DFT results

A (11-20) slab of MgNiO₂ (R-3m, No. 166) (4.5 Å film) was studied in DFT (PBEsol), where its net moment equals 0.33 μB per atom.
Within DFT (PBEsol), MgMnMo2N4 (P-3m1) is found to have a net moment of 0.24 μB per atom.
Within DFT (PBE), a (111) slab of MoCo₃ (Pm-3m, No. 221) (4.1 Å film) is found to have a net moment of 0.50 μB per atom.
Within DFT (PBE), Co₃Ir (Pm-3m, No. 221) is found to have a net moment of 1.33 μB per atom.
The (100) surface of Co2Cu (C2/m) (9.0 Å film) was studied in DFT (PBE), where its net moment equals 1.10 μB per atom.
Within DFT (PBEsol), Al₂Fe₂Co (C2/m, No. 12) is found to have a net moment of 1.15 μB per atom.
Within DFT (PBE), CuNi₃ (Pm-3m, No. 221) (remark: doubtful) is found to have a net moment of 0.33 μB per atom.
A (10-10) slab of CoAl (P6₃/mmc, No. 194) (4.6 Å film) was studied in DFT (PBEsol) (remark: doubtful: the cells may differ in a second way, such as a distortion that only some of them made, so their differences needn't come from the stated change), where its net moment equals 0.24 μB per atom.
Within DFT (PBEsol), a (100) slab of MnFeNi₂ (I-4m2, No. 119) (3.6 Å film) is found to have a net moment of 2.13 μB per atom.
Within DFT (PBEsol), the (110) surface of Co2FeAl (P4/mmm) (4.0 Å film) is found to have a net moment of 1.27 μB per atom.
Within revPBE, a (001) slab of FeB (about 8 Å thick, with Ni for the outermost Fe) is found to have a net moment of 0.62 μB per atom.
Within SCAN, CoCu (P-6m2, No. 187) is found to have a net moment of 0.87 μB per atom.
Within DFT (PBEsol), a (010) slab of FePdNi (Imm2, No. 44) (5.3 Å film) is found to have a net moment of 1.38 μB per atom.
Within PBE+D3(BJ), an atomically thin sheet of MnFeSeTe (Pmm2, No. 25) (2 layers) is found to have a net moment of 0.93 μB per atom.
Within DFT (PBE), a (110) slab of CsCl-type FeAl (10.1 Å film) is found to have a net moment of 0.64 μB per atom.
KRb₃NiHgO₄ (Amm2, No. 38) was studied in PBE+U, where its net moment equals 0.20 μB per atom.